First-principles data

beta-Ga₂O₃, vacant O site, O site with Ga coordination number 3 and average bond distance 1.91 Å, supercell moment 1 μB for charge +1, 0 μB for charge 0, metastable atomic arrangement for charge 0 by HSE06 + one-dimensional multiphonon theory (remark: one charge is never the lowest (negative U); the host also self-traps holes; such values missed their lab check badly, and real capture can be far faster) → hole capture cross section by direct multiphonon emission at 300 K for the defect in charge state 0 2.3e-19 cm², hole capture cross section by direct multiphonon emission at 150 K for the defect in charge state 0 2.6e-20 cm², hole capture cross section by direct multiphonon emission at 450 K for the defect in charge state 0 1.4e-18 cm², hole trapping coefficient at 300 K via direct multiphonon emission, trap charge state 0 prior to capture 1.4e-12 cm³/s, E_a of the hole-capture cross-section σ_p(T) around 300 K (initial charge state q = 0) 0.11 eV
monoclinic polymorph of ZrO₂ (space group P21/c), epitaxial constraint: polar phase (001), biaxial strain +3%, orientation chosen by lowest energy for this phase by r²SCAN+rVV10 → ECN(Zr) 6.6, mean bond length at Zr sites 2.146 Å, ECN(O) 3.4, mean bond length at O sites 2.149 Å
InGaZnO₄ in P2/m, complex of an Al atom occupying a Ga lattice site and antisite Zn on the Ga sublattice, Ga and Zn ordered in rows, charge 0, spin 1/2, about Cs symmetry, nucleus: Zn with 4 O at 1.94 to 1.99 Å, part of the defect, 2.54 Å from the atom with the most spin by r²SCAN on HSE06 geometries (remark: the isotropic part lacks core polarization) → isotropic hyperfine coupling constant of ⁶⁷Zn -18.8 MHz, b(⁶⁷Zn) (hyperfine convention A∥ = a + 2b) 3.57 MHz
non-crystalline In–Ga–Zn oxide with [In]:[Ga]:[Zn] = 2:1:1, hydroxyl's O at interstitial H (charge -1; with two electrons trapped on metals) by LAK ΔSCF on r²SCAN geometries (remark: a learned potential made the glass; most sites may ionize in a larger cell; some sites aren't minima in HSE06; most sites include a lasting rearrangement of the glass; most sites are probably less stable than at charge +1) → 1σ of the O 1s CLS (N = 27 sites) 0.59 eV
gas-phase dissociative ionization e⁻ + SiH(NHMe) → SiH⁺ + NHMe + 2 e⁻ by B2GP-PLYP-D3(BJ)//ωB97X-D3(BJ) (remark: not checked against measurements) → E_th (thermochemical, 0 K) 12.15 eV
cerium-doped tetragonal-phase HfO₂ (P42/nmc), doping level 6.25% of cation sites, in-plane cell vectors of the polar phase's (111) plane scaled by -3% biaxial strain, own orientation of lowest energy, one special quasi-random Hf₃₀Ce₂O₆₄ cell by r²SCAN (remark: the same calculation in r2SCAN+rVV10 missed its lab check; the tetragonal cell is distorted, and is tetragonal only on average) → total energy relative to the ferroelectric orthorhombic (Pca2_1) film -34.5 meV per formula unit
bare cobalt (0001) substrate, band of the antisymmetric C-H stretch of CH3 bonded to C (2 modes per cell) at the reacting site after the step EtSH → SEt* + H* (EtSH dissociates at a bond to H), slab model with a cell area of 0.8 nm² by rev-vdW-DF2 (remark: the product may have lower forms) → average interatomic distance in the bonds that stretch 1.103 Å
loss of one H atom from adsorbed CH₂NH to the Pt(111) surface, leaving CH₂N* and H* by r²SCAN+rVV10//rev-vdW-DF2 (remark: not checked against measurements) → reaction energy at infinite separation of the adsorbed species 0.01 eV
gaseous Ru(MeCp)H, name: hydrido(methylcyclopentadienyl)ruthenium by ωB97M-V without VV10//ωB97X-D3(BJ) (remark: not checked against measurements) → mean static electronic polarizability volume α′ 14.9 Å³
gas-phase dissociative electron attachment e⁻ + PtCp(OH) → Pt(OH) + Cp⁻ by r²SCAN-D4//ωB97X-D3(BJ) (remark: not checked against measurements) → E_th (thermochemical, 0 K) 1.73 eV
gas-phase reaction SnMe3(nPr) → SnHMe3 + propene by ωB97M-V//PBE0-D3(BJ) (remark: not checked against measurements) → one-step enthalpy of the transition state relative to the reactants at 298 K 312.2 kJ mol⁻¹, Gibbs activation energy of the one-step reaction at 298 K and 1 bar 314 kJ mol⁻¹, Gibbs activation energy of the one-step reaction at 500 K and 1 bar 314 kJ mol⁻¹, Gibbs activation energy of the one-step reaction at 700 K and 1 bar 314 kJ mol⁻¹
the Σ3 (110) twist grain boundary in bcc Fe by RPBE (remark: the same calculation in r2SCAN missed its lab check) → grain boundary energy 0.458 J m⁻²
I in place of one Si atom in the top plane of the Co/Si-terminated CoSi(100) surface, I relaxes off the site by rev-vdW-DF2 (remark: this method missed its lab check on pure metals) → E_segr from a like site at 4.4 Å depth to this site (negative if exothermic) -5.64 eV
F-43m InAs with [S_As] = 1.1×10²¹ cm⁻³ (6.25% of As sites), regular array of uncharged dopant atoms, r2SCAN+rVV10-optimized cell of the undoped host, spin-orbit effects omitted by HSE06 on r²SCAN geometries (remark: this method missed its lab check) → calculated carrier-induced bandgap shift at matched electron density (undoped host, uniform neutralising background) -0.055 eV
single oxygen vacancy flanked by 2 N that substitute for 2 O, near the interface of amorphous Al₂O₃ on amorphous InGa₃Zn₂O₈, 0.3 angstroms inside the InGa₃Zn₂O₈ (amorphous) from interface 1 by TASK (remark: one site in one model; shallow levels aren't counted; the defect moves or rebonds away from this site; includes a wider rearrangement of the stack) → equilibrium charge state for E_F = E_VBM of a-InGa₃Zn₂O₈ 4 e, thermodynamically stable charge state for E_F at the a-InGa₃Zn₂O₈ CBM -2 e
gas-phase reaction [V(SH)4]2 → 2 V(SH)4 by ωB97M(2)//PBE0-D3(BJ) (remark: not checked against measurements; a ground state's spin is unsure) → enthalpy of dissociation at 298 K 104.4 kJ mol⁻¹
180° wall between polar domains on the (11-20) plane of wurtzite GaP, IDB in the armchair configuration by PBEsol (remark: not checked against measurements) → domain wall energy 279.1 mJ/m², domain-wall migration barrier per unit area 283.5 mJ/m², polarisation change across the domain wall 189.0 μC/cm2
Ru(0001) whose terrace holds 4.0 F atoms per nm², etch step *RuF4 + *F → RuF5(g) (the Ru is an adatom, and takes F from the terrace), in-plane supercell area: 1.01 nm2 by r²SCAN+rVV10 (remark: the initial surface has a lower form; the open-shell product is less sure) → ΔZPE of reaction with the products at infinite separation 0.01 eV
corundum V2O3 in R-3c by r²SCAN+rVV10//rev-vdW-DF2 (remark: not checked against measurements; open d shells are described poorly without a U; a lower electronic state may exist) → harmonic-phonon reaction enthalpy for formation from solid V and O₂ gas (298 K, 1 bar) -2.669 eV atom⁻¹
non-crystalline In–Ga–Zn oxide with [In]:[Ga]:[Zn] = 1:3:2, H atom (neighbours Ga at 1.72 Å (which has 3 O), In at 1.83 Å (4 O); nearest O at 2.65 and 2.75 Å) at an O vacancy holding one H (charge -1; as H on metal; the missing O was bonded to 2 In, 1 Ga and 1 Zn; nearest metals Ga at 1.8 Å, In at 1.9 Å, Zn at 2.6 Å, In at 3.0 Å and Ga at 3.6 Å) by HSE06 on r²SCAN geometries (remark: such values missed their lab check, which had only other elements; a learned potential made the glass; it may ionize in a larger cell; metals trap two of the electrons, and in HSE06 such forms are almost never as stable as charge +1) → C_Q (e²qQ/h) of ²H 0.068 MHz, electric field gradient asymmetry parameter 0.36
reaction SiH(OH)₃(g) → Si(OH)₃(g) + H(g) by B2GP-PLYP-D3(BJ)//ωB97X-D3(BJ) (remark: not checked against measurements) → BDE(0 K) 4.04 eV
Al(CH3CH(CH2)CH3)3 adsorbed on Al/Ni-terminated NiAl(110) precovered with 12.2 Al per nm², periodic surface cell of 1.64 square nanometres by rev-vdW-DF2 → minimum Al(ads)-Al(surf) bond distance 2.71 Å, minimum adsorbate–surface C–Al distance 2.21 Å, longest Al–C bond in the adsorbed species 2.27 Å, longest intra-adsorbate C-C bond length 1.55 Å
rutile-type TiO₂ with 1 Ge substituted for Ti per 8 formula units, strained (110) film, lattice-matched in plane to MoO₂, space group No. 8, Cm by r²SCAN+rVV10 (remark: not checked against measurements; for one orientation of the dopants) → energy of the strained cell relative to the stress-free cell 171.2 meV per formula unit, average in-plane stress σ_avg (> 0 for tension) -7.6 GPa, in-plane strain imposed via the basal lattice parameter (positive = tensile) 6.22 %, in-plane epitaxial strain applied through c (positive for tension) -5.57 %
Ir(111), with a quarter layer of O in fcc hollows (2×2), reacted ZnMe2 (split into CH3Zn (on Ir) and CH3 (on Ir)), coverage 0.98 per nm² by r²SCAN on r²SCAN+rVV10 geometries (remark: other products may be lower) → work function (WF) of the surface with the adsorbed species 5.49 eV
inward diffusion of N at the Si-terminated MnP-type RhSi(011) surface, axes b < a < c, 1.3 N atoms/nm², from its most stable site on the surface to that up to 2.15 Å deep by r²SCAN+rVV10 + harmonic transition-state theory on rescaled rev-vdW-DF2 geometries and vibrations (remark: not checked against measurements) → log₁₀(k/s⁻¹) at 200 °C -6.6, log₁₀(k/s⁻¹) at 300 °C -3.2, log₁₀(k/s⁻¹) at 400 °C -0.8
diamond cubic Si in Fd-3m, interstitial C next to interstitial H, charge 0, spin 1/2, about C1 symmetry, nucleus: Si with 4 Si at 2.33 to 2.36 Å, 3.69 Å from the atom with the most spin by PBEsol on HSE06 geometries (remark: the isotropic part lacks core polarization) → ²⁹Si Fermi contact term -18.1 MHz, b(²⁹Si) (A∥ = a + 2b) -2.78 MHz
gas-phase reaction AlF3(NH2Me) → AlF3 + MeNH2 by a collision-limit estimate on PBE0-D3(BJ) (remark: not checked against measurements) → upper bound on log10(k∞/s⁻¹) at 200 °C -2.1, upper bound on log10(k∞/s⁻¹) at 300 °C 1.3, upper bound on log10(k∞/s⁻¹) at 400 °C 3.8
elementary step Al(CH₃CH(CH₂)CH₃)3Cl* → Al(CH₃CH(CH₂)CH₃)2Cl* + CH₃CH(CH₂)CH₃* over the Al–Co-terminated (110) surface of CoAl by rev-vdW-DF2 (remark: this method puts whole depositions too far uphill) → reaction energy at infinite separation of the adsorbed species -1.08 eV
Mo(110) (clean surface), reaction MoO2Cl2 → MoO2Cl2* (between the inhibitors) at a full inhibitor layer of butanoic acid (bound by nPrCOOH → C4H7O* + O* + ½ H2; 3.9 per nm²), at a gas pressure of 10 Pa, in a 1.54 nm² simulation cell by transition-state theory on rev-vdW-DF2//r²SCAN+rVV10 (remark: not checked against measurements; a lower path may exist; from a constrained structure, not a true saddle; the inhibitors move aside, over an unknown barrier; the top may be a constrained point on the way into the layer; with estimated vibrations) → log10[k(400 °C)/s⁻¹] for the adsorbed precursor state reacting 7.8
Ge-I, substitutional Ti impurity, spin magnetic moments of 0 and 1 μB in charge states 0 and -1, respectively by HISS → generalised configuration coordinate offset ΔQ between the 0 and -1 charge states 1.11 amu^½ Å, ΔR_max between charge states 0 and -1 0.02 Å
wurtzite AlN, O atom occupying a N lattice site, orientationally averaged, 1×10²⁰ cm⁻³ defects in the -1 charge state, O displaced from the lattice site on relaxation, without phonon–carrier scattering by HSE06 (partly with r²SCAN force constants) + T-matrix and Boltzmann transport (remark: the same calculation in r2SCAN missed its lab check on dopants that give free carriers; the defect's scattering is probably a little low) → lattice thermal conductivity κ_L at 300 K including only the force-constant perturbation of the defect 116 W/m-K
free-standing (001)-oriented anatase TiO₂ film (I41/amd, 6 cation layers thick), double-sided adsorption, 8 H₂O per side per (2×2) cell of 57 Å² by LDA on r²SCAN+rVV10 geometries (remark: the same calculation in r2SCAN+rVV10 missed its lab check) → surface formation energy (mean of both faces, relative to the crystal and free H2O at 0 K) -1.53 J m⁻², ΔE per adsorbed H₂O with respect to the clean film (negative when adsorption is favored) -1.273 eV